At the r²SCAN level, vacancy-mediated cadmium diffusion in ZrC (#225) (on Zr's site, paired with a vacancy of Zr) (remark: this method missed its lab check; an upper bound; a lower path may be missing) shows an activation energy of diffusion at a fixed vacancy concentration of 1.97 eV.
At the r²SCAN level, vacancy-mediated zinc diffusion in TiSi2 (#63) (on Si's site, paired with a vacancy of Si, axes a < c < b) (remark: this method missed its lab check) shows an activation energy of diffusion at a fixed vacancy concentration of 1.05 eV.
At the r²SCAN level, La migration by the vacancy mechanism in Nb4N3 (I4/mmm) (on Nb's site, paired with a vacancy of Nb) (remark: this method missed its lab check) shows an activation energy of diffusion at a fixed vacancy concentration of 3.23 eV.
According to r²SCAN, vacancy-mediated antimony diffusion in W2C (#162) (on W's site, paired with a vacancy of W) (remark: this method missed its lab check) has an activation energy of diffusion at a fixed vacancy concentration of 1.85 eV.
At the RPBE on r2SCAN geometries level, vacancy-mediated manganese diffusion in Ru2Al3 (#139) (on Al's site, paired with a vacancy of Al) (remark: the same calculation in r2SCAN missed its lab check; an upper bound) shows an activation energy of diffusion at a fixed vacancy concentration of 0.78 eV.
According to PBEsol on r2SCAN geometries, vacancy-mediated tin diffusion in TiB2 (#191) (on Ti's site, paired with a vacancy of Ti) (remark: the same calculation in r2SCAN missed its lab check; may not be converged with the cell's size; an upper bound) has an activation energy of diffusion at a fixed vacancy concentration of 5.34 eV.
According to optB86b-vdW on r2SCAN geometries, vacancy-mediated sodium diffusion in NbSi2 (#180) (on Si's site, paired with a vacancy of Si) (remark: the same calculation in r2SCAN missed its lab check) has an activation energy of diffusion at a fixed vacancy concentration of 0.73 eV.
At the RPBE on r2SCAN geometries level, vacancy-mediated molybdenum diffusion in Ni2Al3 (#164) (on Al's site, paired with a vacancy of Al) (remark: the same calculation in r2SCAN missed its lab check) shows an activation energy of diffusion at a fixed vacancy concentration of 0.81 eV.
According to RPBE on r2SCAN geometries, vacancy-mediated tin diffusion in TaB2 (#191) (on Ta's site, paired with a vacancy of Ta) (remark: the same calculation in r2SCAN missed its lab check) has an activation energy of diffusion at a fixed vacancy concentration of 4.58 eV.
According to r²SCAN, vacancy-mediated tantalum diffusion in Mo2C (#60) (on Mo's site, paired with a vacancy of Mo, axes a < c < b) (remark: this method missed its lab check) has an activation energy of diffusion at a fixed vacancy concentration of 2.56 eV.
At the optB86b-vdW on r2SCAN geometries level, vacancy-mediated cadmium diffusion in TiSi (#62) (on Si's site, paired with a vacancy of Si, axes b < c < a) (remark: the same calculation in r2SCAN missed its lab check; an upper bound) shows an activation energy of diffusion at a fixed vacancy concentration of 2.84 eV.
According to r²SCAN, vacancy-mediated scandium diffusion in RuSi (#221) (on Si's site, paired with a vacancy of Si) (remark: this method missed its lab check) has an activation energy of diffusion at a fixed vacancy concentration of 3.56 eV.
According to PBEsol on r2SCAN geometries, Ir migration by the vacancy mechanism in NbN (P-6m2) (on N's site, paired with a vacancy of N) (remark: the same calculation in r2SCAN missed its lab check) has an activation energy of diffusion at a fixed vacancy concentration of 2.11 eV.
At the PBEsol on r2SCAN geometries level, W migration by the vacancy mechanism in V2AlC (P63/mmc) (on Al's site, paired with a vacancy of Al) (remark: the same calculation in r2SCAN missed its lab check) shows an activation energy of diffusion at a fixed vacancy concentration of 1.39 eV.
According to optB86b-vdW on r2SCAN geometries, Fe migration by the vacancy mechanism in OsAl (Pm-3m) (on Al's site, paired with a vacancy of Al) (remark: the same calculation in r2SCAN missed its lab check) has an activation energy of diffusion at a fixed vacancy concentration of 4.07 eV.
According to r²SCAN, vacancy-mediated ruthenium diffusion in HfC (#225) (on Hf's site, paired with a vacancy of Hf) (remark: this method missed its lab check; a lower path may be missing) has an activation energy of diffusion at a fixed vacancy concentration of 3.44 eV.